Ho2Na2B2TeO10 (P2_1/c); r2SCAN; √⟨u²⟩ per Cartesian component for Na at 298 K 0.128 Å; √⟨u²⟩ per Cartesian component for Ho at 298 K 0.065 Å; √⟨u²⟩ per Cartesian component for B at 298 K 0.076 Å; √⟨u²⟩ per Cartesian component for Te at 298 K 0.060 Å; √⟨u²⟩ per Cartesian component for O at 298 K 0.087 Å
MnZnGeO4 (Pnma); r2SCAN+U; √⟨u²⟩ per Cartesian component for Zn at 298 K 0.091 Å; √⟨u²⟩ per Cartesian component for Mn at 298 K 0.082 Å; √⟨u²⟩ per Cartesian component for Ge at 298 K 0.071 Å; √⟨u²⟩ per Cartesian component for O at 298 K 0.087 Å
RbC4N5 (P2_1/c); r2SCAN; √⟨u²⟩ per Cartesian component for Rb at 298 K 0.182 Å; √⟨u²⟩ per Cartesian component for C at 298 K 0.180 Å; √⟨u²⟩ per Cartesian component for N at 298 K 0.208 Å
InScO3 (R-3); r2SCAN; √⟨u²⟩ per Cartesian component for Sc at 298 K 0.065 Å; √⟨u²⟩ per Cartesian component for In at 298 K 0.063 Å; √⟨u²⟩ per Cartesian component for O at 298 K 0.074 Å